At the r2SCAN level, Cs$_{2}$NdYTe$_{4}$ (P2/m) (remark: 4f moments left out) shows a magnetic moment per atom of 0.00 μB per atom. According to r2SCAN, NaCl-type LaP has a magnetic moment per atom of 0.00 μB per atom. According to r²SCAN+U, CuMgVO$_{4}$ (Cmcm) has a magnetic moment per atom of 0.00 μB per atom. At the r2SCAN level, YHfN$_{2}$ (I4$_{1}$/amd) shows a magnetic moment per atom of 0.00 μB per atom. According to r²SCAN+U, FeAsO$_{4}$·H$_{2}$O (C2/c) has a magnetic moment per atom of 0.00 μB per atom. According to r²SCAN+rVV10, Zr$_{6}$Al$_{6}$C$_{9}$Sb$_{2}$ (R$\bar{3}$m) has a magnetic moment per atom of 0.00 μB per atom. According to r2SCAN, KBeSiH5 (C2/m) has a magnetic moment per atom of 0.00 μB per atom. According to r²SCAN+U+rVV10, Cu$_{2}$NiO$_{4}$ (C2/c) has a magnetic moment per atom of 0.00 μB per atom. At the r2SCAN level, ScMo2N4 (Pnnm) shows a magnetic moment per atom of 0.00 μB per atom. According to HSE06+D3, KSnP (R3m) has a magnetic moment per atom of 0.00 μB per atom. At the r2SCAN level, Mg$_{2}$Ti$_{3}$O$_{2}$N$_{3}$ (I4/mmm) shows a magnetic moment per atom of 0.00 μB per atom. At the r2SCAN level, Hf$_{2}$TlH (P4/nmm) shows a magnetic moment per atom of 0.00 μB per atom. According to r²SCAN+rVV10, NaCaAlTeO$_{6}$ (P2$_{1}$) has a magnetic moment per atom of 0.00 μB per atom. According to PBEsol, ThRuZnH$_{2}$ (P6$_{3}$/mmc) has a magnetic moment per atom of 0.00 μB per atom. At the r2SCAN level, CeN (Fm$\bar{3}$m) (remark: the magnetic order is undecided) shows a magnetic moment per atom of 0.34 μB per atom. At the HSE06+D3 level, BeGaPSe (R3m) shows a magnetic moment per atom of 0.00 μB per atom. According to r2SCAN, Ti$_{2}$AgGa$_{2}$Al$_{3}$ (Pmmm) has a magnetic moment per atom of 0.00 μB per atom. According to r²SCAN+rVV10, CuTaSe$_{2}$ (Pnnm) has a magnetic moment per atom of 0.00 μB per atom. At the BEEF-vdW level, Zn$_{2}$PtO$_{4}$ (Cm) shows a magnetic moment per atom of 0.00 μB per atom. At the r²SCAN+U level, CdFe$_{16}$Ge$_{7}$O$_{32}$ (P$\bar{4}$3m) shows a magnetic moment per atom of 0.00 μB per atom. At the r2SCAN level, Ni$_{31}$B$_{30}$ (C2/m) shows a magnetic moment per atom of 0.00 μB per atom. At the r²SCAN+rVV10 level, ordered Cs$_{0.5}$Rb$_{0.5}$Se (Pmc2$_{1}$) shows a magnetic moment per atom of 0.00 μB per atom. According to r²SCAN+rVV10, ZnBe$_{2}$O$_{3}$ (Cmc2$_{1}$) has a magnetic moment per atom of 0.00 μB per atom. According to r2SCAN, Ru3Pt2 (R-3m) has a magnetic moment per atom of 0.00 μB per atom. At the r2SCAN level, KPd2 (P63/mmc) shows a magnetic moment per atom of 0.00 μB per atom. At the r2SCAN level, Dy$_{4}$IrAl (F$\bar{4}$3m) (remark: 4f moments left out) shows a magnetic moment per atom of 0.00 μB per atom. At the r²SCAN+rVV10 level, NaBNH$_{5}$ (Pbca) shows a magnetic moment per atom of 0.00 μB per atom. At the HSE06+D3 level, CuF$_{2}$ (Cmc2$_{1}$) shows a magnetic moment per atom of 0.00 μB per atom. At the r2SCAN level, TaMoSe$_{2}$S$_{2}$ (P2/c) (remark: the magnetic order is undecided) shows a magnetic moment per atom of 0.00 μB per atom. At the r²SCANh level, PdGe23N32 (R-3m) shows a magnetic moment per atom of 0.00 μB per atom. According to r2SCAN, KScTe$_{2}$ (R$\bar{3}$m) has a magnetic moment per atom of 0.00 μB per atom. According to r²SCAN+rVV10, Hf$_{6}$PdZn (Pm$\bar{3}$) has a magnetic moment per atom of 0.00 μB per atom.